Simulation summary

Within harmonic transition-state theory on RPBE//rev-vdW-DF2, the reaction Ru(cod)(CO)3* → Ru(cod)(CO)2* + CO* on Ru(0001) precovered with 10.1 H per nm² (1.59 nm² cell, cod: 1,5-cyclooctadiene) (remark: a bond is so stretched that an adsorbate may be little more than its pieces; a ligand is bound by another atom than usual; the search may have missed a lower arrangement of the layer; may be too fast, as any rise to the separated fragments isn't counted) is found to have a log10 of the forward rate constant in s⁻¹ (200 °C) of 13.0, a log10 of the forward rate constant in s⁻¹ (300 °C) of 13.0 and a log10 of the forward rate constant in s⁻¹ (400 °C) of 13.0.

the reaction CF3C(O)CO* → CC(CF3)O* + O* on Ir(100) was studied in harmonic transition-state theory on rev-vdW-DF2 (remark: this method missed its lab check on barriers), where its log10 of the forward rate constant in s⁻¹ (200 °C) equals 3.2, its log10 of the forward rate constant in s⁻¹ (300 °C) equals 4.9, its log10 of the forward rate constant in s⁻¹ (400 °C) equals 6.0 and its log10 of the backward rate constant in s⁻¹ (300 °C, per site at unit coverages) equals 4.6.

the reaction Hf(NH2)F2* → Hf(NH)F2* + H* on Hf/N-terminated HfN(100) was studied in harmonic transition-state theory on RPBE//rev-vdW-DF2 (remark: the barrier may be too low, as DFT didn't follow the whole path), where its log10 of the forward rate constant in s⁻¹ (200 °C) equals 5.3, its log10 of the forward rate constant in s⁻¹ (300 °C) equals 6.6, its log10 of the forward rate constant in s⁻¹ (400 °C) equals 7.6 and its log10 of the backward rate constant in s⁻¹ (300 °C, per site at unit coverages) equals 2.2.

*Al(CH3)3 decomposition to *Al(CH3)2 + *CH3 over the Al-terminated (110) facet of Al3Ti already covered by 17.9 Ti adatoms per nm² (1.4 nm² cell) was studied in harmonic transition-state theory on rev-vdW-DF2 (remark: this method missed its lab check on clean surfaces' barriers; the surface itself rearranges; the program warned about an electronic state; an adsorbed state may be short-lived; it may split as it lands; no saddle was found on the path), where its log10 of the forward rate constant in s⁻¹ (200 °C) equals 12.1, its log10 of the forward rate constant in s⁻¹ (300 °C) equals 12.3 and its log10 of the forward rate constant in s⁻¹ (400 °C) equals 12.5.

the reaction IrF6* → IrF5* + F* on Si-terminated IrSi(011) (axes b < a < c) precovered with 7.6 Cl per nm² (1.57 nm² cell) was studied in harmonic transition-state theory on r2SCAN+rVV10//rev-vdW-DF2 (remark: the same calculation in rev-vdW-DF2 missed its lab check on clean surfaces' barriers; the barrier may be too high, as the path starts above the reactants' lowest state; the layer rearranges into a higher form than its reference, and a lower one may exist; the saddle is mainly another motion than the bond's breaking; may be too fast, as any rise to the separated fragments isn't counted), where its log10 of the forward rate constant in s⁻¹ (200 °C) equals 9.5, its log10 of the forward rate constant in s⁻¹ (300 °C) equals 10.0 and its log10 of the forward rate constant in s⁻¹ (400 °C) equals 10.4.

Within harmonic transition-state theory on rev-vdW-DF2, the reaction Ru(tmm)(CO)3* → Ru(CH2C(CH)CH2)(CO)3* + H* on Al-terminated RuAl(100) precovered with 22.3 Ru per nm² (1.61 nm² cell, tmm: trimethylenemethane) (remark: this method missed its lab check on clean surfaces' barriers; an adsorbed state may be short-lived; it may split as it lands; the program warned about an electronic state; the search may have missed a lower arrangement of the layer; may be too fast, as any rise to the separated fragments isn't counted) is found to have a log10 of the forward rate constant in s⁻¹ (200 °C) of 9.8, a log10 of the forward rate constant in s⁻¹ (300 °C) of 10.4 and a log10 of the forward rate constant in s⁻¹ (400 °C) of 10.8.

Within harmonic transition-state theory on r2SCAN+rVV10//rev-vdW-DF2, the reaction AlH(acac)* → AlH* + acac* on Al/Cu-terminated θ-CuAl2(101) (acac: acetylacetonate) (remark: the same calculation in rev-vdW-DF2 missed its lab check on barriers) is found to have a log10 of the forward rate constant in s⁻¹ (200 °C) of 1.3, a log10 of the forward rate constant in s⁻¹ (300 °C) of 3.7, a log10 of the forward rate constant in s⁻¹ (400 °C) of 5.5 and a log10 of the backward rate constant in s⁻¹ (300 °C, per site at unit coverages) of 7.9.

Within harmonic transition-state theory on rev-vdW-DF2, the reaction CH3N(CH2)CH2* → CH2N(CH2)CH2* + H* on Pt(111) (remark: this method missed its lab check on barriers) is found to have a log10 of the forward rate constant in s⁻¹ (200 °C) of 7.5, a log10 of the forward rate constant in s⁻¹ (300 °C) of 8.5, a log10 of the forward rate constant in s⁻¹ (400 °C) of 9.3 and a log10 of the backward rate constant in s⁻¹ (300 °C, per site at unit coverages) of 4.5.

the reaction RhO(Cp)* → Rh(Cp)* + O* on Rh(100) was studied in harmonic transition-state theory on r2SCAN+rVV10//rev-vdW-DF2 (remark: the same calculation in rev-vdW-DF2 missed its lab check on barriers; a bond is so stretched that an adsorbate may be little more than its pieces; the barrier may be far too high, as the path may not begin at the reactant's lowest pose), where its log10 of the forward rate constant in s⁻¹ (200 °C) equals 5.6, its log10 of the forward rate constant in s⁻¹ (300 °C) equals 6.8 and its log10 of the forward rate constant in s⁻¹ (400 °C) equals 7.7.

the reaction SiH3CH3* → CH3* + SiH3* on Si-terminated C54-TiSi2(111) precovered with 4.4 CH3CH(CH3)O per nm² (1.36 nm² cell) was studied in harmonic transition-state theory on r2SCAN+rVV10//rev-vdW-DF2 (remark: the same calculation in rev-vdW-DF2 missed its lab check on clean surfaces' barriers; the surface itself rearranges; the layer rearranges into a lower form than its reference; an adsorbed state may be short-lived; the layer has a lower arrangement that the search missed; counts from the reactant's rearranged layer; the top may be too high, as its layer is in a higher form than the reactant's; the search may have missed a lower arrangement of the layer), where its log10 of the forward rate constant in s⁻¹ (200 °C) equals -11.7, its log10 of the forward rate constant in s⁻¹ (300 °C) equals -8.1 and its log10 of the forward rate constant in s⁻¹ (400 °C) equals -5.5.

Within harmonic transition-state theory on RPBE//rev-vdW-DF2, the surface reaction MoBr4* + SiH3* ⟶ MoBr3* + SiH3Br* on the Si-terminated Mo5Si3(110) slab (remark: close to its periodic image, so may depend on the cell's size) is found to have a log10 of the forward rate constant in s⁻¹ (200 °C, per site at unit coverages) of -0.7, a log10 of the forward rate constant in s⁻¹ (300 °C, per site at unit coverages) of 1.6, a log10 of the forward rate constant in s⁻¹ (400 °C, per site at unit coverages) of 3.3 and a log10 of the backward rate constant in s⁻¹ (300 °C, per site at unit coverages) of -7.6.

Mo(N(CH3)2)4(NH3)* → Mo(N(CH3)2)4* + NH3* over Mo/N-terminated β-Mo2N(001) was studied in harmonic transition-state theory on rev-vdW-DF2 (remark: this method missed its lab check on barriers; the barrier may be far too high, as the path may not begin at the reactant's lowest pose; no saddle, as the path falls straight to the products; further bonds break past the saddle), where its log10 of the forward rate constant in s⁻¹ (200 °C) equals 10.2, its log10 of the forward rate constant in s⁻¹ (300 °C) equals 10.7 and its log10 of the forward rate constant in s⁻¹ (400 °C) equals 11.1.

Within harmonic transition-state theory on r2SCAN+rVV10//rev-vdW-DF2, the NiSi(010) surface step SiCl2I(ad) → SiCl2(ad) + I(ad) (Ni/Si-terminated, cell edges b < a < c) (remark: the same calculation in rev-vdW-DF2 missed its lab check on barriers) is found to have a log10 of the forward rate constant in s⁻¹ (200 °C) of 11.3, a log10 of the forward rate constant in s⁻¹ (300 °C) of 11.5, a log10 of the forward rate constant in s⁻¹ (400 °C) of 11.7 and a log10 of the backward rate constant in s⁻¹ (300 °C, per site at unit coverages) of 3.0.

the reaction MoF6* → MoF5* + F* on Mo(321) precovered with 10.8 F per nm² (1.11 nm² cell) was studied in harmonic transition-state theory on rev-vdW-DF2 (remark: this method missed its lab check on clean surfaces' barriers; it may split as it lands; may be too fast, as any rise to the separated fragments isn't counted), where its log10 of the forward rate constant in s⁻¹ (200 °C) equals 9.9, its log10 of the forward rate constant in s⁻¹ (300 °C) equals 10.3 and its log10 of the forward rate constant in s⁻¹ (400 °C) equals 10.6.

Within harmonic transition-state theory on optB88-vdW//rev-vdW-DF2, the reaction AlH3(N(CH3)3)* → AlH3* + N(CH3)3* on Al/Ir-terminated IrAl(110) precovered with 15.6 Ir per nm² (1.02 nm² cell) (remark: the same calculation in rev-vdW-DF2 missed its lab check on clean surfaces' barriers; a bond is so stretched that an adsorbate may be little more than its pieces; an adsorbed state may be short-lived; it may split as it lands; no saddle, and the path may rise further; may be too fast, as any rise to the separated fragments isn't counted) is found to have a log10 of the forward rate constant in s⁻¹ (200 °C) of -5.2, a log10 of the forward rate constant in s⁻¹ (300 °C) of -1.9 and a log10 of the forward rate constant in s⁻¹ (400 °C) of 0.4.

Within harmonic transition-state theory on r2SCAN+rVV10//rev-vdW-DF2, the reaction Al(acac)(CH3)2* → Al(CH3)2* + acac* on Cu(111) (acac: acetylacetonate) (remark: the same calculation in rev-vdW-DF2 missed its lab check on barriers; DFT didn't follow the whole path) is found to have a log10 of the forward rate constant in s⁻¹ (200 °C) of -0.6, a log10 of the forward rate constant in s⁻¹ (300 °C) of 1.8, a log10 of the forward rate constant in s⁻¹ (400 °C) of 3.5, a log10 of the backward rate constant in s⁻¹ (300 °C, per site at unit coverages) of 11.5 and a log10 of the reaction probability per collision from the gas (300 °C) of -7.2.

the reaction Zr(MeCp)2(CH3)* → Zr(MeCp)(CH3)* + (MeCp)* on Al-terminated D023-ZrAl3(110) was studied in harmonic transition-state theory on rev-vdW-DF2 (remark: this method missed its lab check on barriers; the barrier may be far too high, as the path may not begin at the reactant's lowest pose; an earlier saddle may be higher), where its log10 of the forward rate constant in s⁻¹ (200 °C) equals 4.6, its log10 of the forward rate constant in s⁻¹ (300 °C) equals 6.2, its log10 of the forward rate constant in s⁻¹ (400 °C) equals 7.3 and its log10 of the backward rate constant in s⁻¹ (300 °C, per site at unit coverages) equals 1.4.

Within harmonic transition-state theory on optB88-vdW//rev-vdW-DF2, MoO2Cl2* → MoOCl2* + O* on the Si-terminated Mo3Si(110) surface with 7.4 CH3/nm² preadsorbed (1.35 nm² cell) (remark: the same calculation in rev-vdW-DF2 missed its lab check on clean surfaces' barriers; the surface itself rearranges; the layer rearranges into a higher form than its reference, and a lower one may exist; the layer has a lower arrangement that the search missed; the barrier may be far too high, as the path may not begin at the reactant's lowest pose; the barrier may be far too high, as the top wasn't joined to the reactant; no saddle, as the path falls straight to the products; may be too fast, as any rise to the separated fragments isn't counted) is found to have a log10 of the forward rate constant in s⁻¹ (200 °C) of 3.9, a log10 of the forward rate constant in s⁻¹ (300 °C) of 5.4 and a log10 of the forward rate constant in s⁻¹ (400 °C) of 6.4.

Within harmonic transition-state theory on optB88-vdW//rev-vdW-DF2, the reaction W(CH3)6* + H* → W(CH3)5* + CH4* on Si-terminated tetragonal WSi2(112) precovered with 7.2 H per nm² (1.24 nm² cell) (remark: the same calculation in rev-vdW-DF2 missed its lab check on clean surfaces' barriers; the layer rearranges into a higher form than its reference, and a lower one may exist; may be too fast, as any rise to the separated fragments isn't counted) is found to have a log10 of the forward rate constant in s⁻¹ (200 °C, per site at unit coverages) of 6.8, a log10 of the forward rate constant in s⁻¹ (300 °C, per site at unit coverages) of 7.8 and a log10 of the forward rate constant in s⁻¹ (400 °C, per site at unit coverages) of 8.5.

Within harmonic transition-state theory on rev-vdW-DF2, the decomposition of AlH(CH3)2* to AlH(CH3)* + CH3* on Cl-covered Al/Sc-terminated Al3Sc(111) at 8.6 Cl/nm² (1.16 nm² cell) (remark: this method missed its lab check on clean surfaces' barriers) is found to have a log10 of the forward rate constant in s⁻¹ (200 °C) of -0.7, a log10 of the forward rate constant in s⁻¹ (300 °C) of 1.5 and a log10 of the forward rate constant in s⁻¹ (400 °C) of 3.0.

the reaction Ni(cyclo[C(CHCH3)CHCHCHCH])(EtCp)* → Ni(EtCp)* + cyclo[C(CHCH3)CHCHCHCH]* on Al/Ni-terminated NiAl(110) was studied in harmonic transition-state theory on rev-vdW-DF2 (remark: this method missed its lab check on barriers; an adsorbate's ring lies on the surface, and has nearly left its metal; no saddle, as the path falls straight to the products), where its log10 of the forward rate constant in s⁻¹ (200 °C) equals 11.2, its log10 of the forward rate constant in s⁻¹ (300 °C) equals 11.5 and its log10 of the forward rate constant in s⁻¹ (400 °C) equals 11.8.

Within harmonic transition-state theory on optB88-vdW//rev-vdW-DF2, CHCNH* → CHCN* + H* on η2-CuAl(001) (Al/Cu-terminated, axis convention b < c < a) (remark: the same calculation in rev-vdW-DF2 missed its lab check on barriers) is found to have a log10 of the forward rate constant in s⁻¹ (200 °C) of 6.8, a log10 of the forward rate constant in s⁻¹ (300 °C) of 7.8, a log10 of the forward rate constant in s⁻¹ (400 °C) of 8.6 and a log10 of the backward rate constant in s⁻¹ (300 °C, per site at unit coverages) of 2.5.

the reaction Si2H6* → SiH3SiH2* + H* on Si-terminated CoSi2(111) precovered with 0.7 iPr-dad per nm² (1.49 nm² cell, iPr-dad: 1,4-diisopropyl-1,4-diazabutadiene) was studied in harmonic transition-state theory on r2SCAN+rVV10//rev-vdW-DF2 (remark: the same calculation in rev-vdW-DF2 missed its lab check on clean surfaces' barriers), where its log10 of the forward rate constant in s⁻¹ (200 °C) equals 8.6, its log10 of the forward rate constant in s⁻¹ (300 °C) equals 9.2, its log10 of the forward rate constant in s⁻¹ (400 °C) equals 9.6, its log10 of the backward rate constant in s⁻¹ (300 °C, per site at unit coverages) equals -2.2 and its log10 of the reaction probability per collision from the gas (300 °C, if the layer doesn't block it) equals -2.3.

Within harmonic transition-state theory on optB88-vdW//rev-vdW-DF2, the elementary step CO* → C* + O* on a NbSi2(10-12) slab with Si termination and 13.7 Si/nm² precoverage (1.53 nm² cell) (remark: the same calculation in rev-vdW-DF2 missed its lab check on clean surfaces' barriers; the surface itself rearranges; the layer has a lower arrangement that the search missed) is found to have a log10 of the forward rate constant in s⁻¹ (200 °C) of 5.4, a log10 of the forward rate constant in s⁻¹ (300 °C) of 6.8 and a log10 of the forward rate constant in s⁻¹ (400 °C) of 7.8.

Within harmonic transition-state theory on RPBE//rev-vdW-DF2, the reaction Ta((CH3)3CN)(HN(CH3)2)(N(CH3)2)2(NH)* → Ta((CH3)3CN)(N(CH3)2)2(NH)* + HN(CH3)2* on N-terminated ε-TaN(10-11) (remark: only an estimate, as no saddle converged) is found to have a log10 of the forward rate constant in s⁻¹ (200 °C) of 8.0, a log10 of the forward rate constant in s⁻¹ (300 °C) of 8.9, a log10 of the forward rate constant in s⁻¹ (400 °C) of 9.5 and a log10 of the backward rate constant in s⁻¹ (300 °C, per site at unit coverages) of -11.3.

Within harmonic transition-state theory on RPBE//rev-vdW-DF2, CCHCHCHC_ads → CHCHC_ads + CHC_ads on ScSi(010) (Sc/Si-term., c < a < b) (remark: a much lower path may exist) is found to have a log10 of the forward rate constant in s⁻¹ (200 °C) of -3.8, a log10 of the forward rate constant in s⁻¹ (300 °C) of -0.8, a log10 of the forward rate constant in s⁻¹ (400 °C) of 1.4 and a log10 of the backward rate constant in s⁻¹ (300 °C, per site at unit coverages) of 1.0.

the reaction AlH2(iPr-amd)* → AlH2* + iPr-amd* on Al-terminated Ni2Al3(10-11) (iPr-amd: N,N'-diisopropylacetamidinate) was studied in harmonic transition-state theory on r2SCAN+rVV10//rev-vdW-DF2 (remark: the same calculation in rev-vdW-DF2 missed its lab check on barriers), where its log10 of the forward rate constant in s⁻¹ (200 °C) equals 2.0, its log10 of the forward rate constant in s⁻¹ (300 °C) equals 4.0, its log10 of the forward rate constant in s⁻¹ (400 °C) equals 5.4, its log10 of the backward rate constant in s⁻¹ (300 °C, per site at unit coverages) equals -1.0 and its log10 of the reaction probability per collision from the gas (300 °C) equals 0.0.

Within harmonic transition-state theory on optB88-vdW//rev-vdW-DF2, the reaction Ti(CH3)Cp2* → TiCp2* + CH3* on N/Ti-terminated TiN(100) (remark: the same calculation in rev-vdW-DF2 missed its lab check on barriers; the barrier may be far too high, as the path may not begin at the reactant's lowest pose) is found to have a log10 of the forward rate constant in s⁻¹ (200 °C) of -2.7, a log10 of the forward rate constant in s⁻¹ (300 °C) of 0.0, a log10 of the forward rate constant in s⁻¹ (400 °C) of 1.9 and a log10 of the backward rate constant in s⁻¹ (300 °C, per site at unit coverages) of 5.9.

the reaction SiH3N(CH3)2* → N(CH3)2* + SiH3* on Si-terminated tetragonal MoSi2(112) precovered with 19.4 Mo per nm² (1.24 nm² cell) was studied in harmonic transition-state theory on rev-vdW-DF2 (remark: this method missed its lab check on clean surfaces' barriers; the surface itself rearranges; the layer rearranges into a lower form than its reference; an adsorbed state may be short-lived; it may split as it lands; the barrier may be too high, as the path starts above the reactants' lowest state; the layer rearranges into a higher form than its reference, and a lower one may exist; may be too fast, as any rise to the separated fragments isn't counted), where its log10 of the forward rate constant in s⁻¹ (200 °C) equals -0.2, its log10 of the forward rate constant in s⁻¹ (300 °C) equals 2.1 and its log10 of the forward rate constant in s⁻¹ (400 °C) equals 3.7.

Within harmonic transition-state theory on rev-vdW-DF2, the reaction Pt(CH3)3(Cp)* → Pt(CH3)3* + (Cp)* on Si-terminated PtSi(011) (axes b < a < c) precovered with 17.7 Pt per nm² (1.58 nm² cell) (remark: this method missed its lab check on clean surfaces' barriers; an adsorbed state may be short-lived; the barrier may be far too high, as the path may not begin at the reactant's lowest pose; the surface itself rearranges; may be too fast, as any rise to the separated fragments isn't counted) is found to have a log10 of the forward rate constant in s⁻¹ (200 °C) of 7.5, a log10 of the forward rate constant in s⁻¹ (300 °C) of 8.3 and a log10 of the forward rate constant in s⁻¹ (400 °C) of 8.9.

Within harmonic transition-state theory on rev-vdW-DF2, the AlH(a) → Al(a) + H(a) dissociation step on the Ni(111) facet (remark: this method missed its lab check on barriers; the saddle is mainly another motion than the bond's breaking) is found to have a log10 of the forward rate constant in s⁻¹ (200 °C) of 5.4, a log10 of the forward rate constant in s⁻¹ (300 °C) of 6.7, a log10 of the forward rate constant in s⁻¹ (400 °C) of 7.6 and a log10 of the backward rate constant in s⁻¹ (300 °C, per site at unit coverages) of 5.9.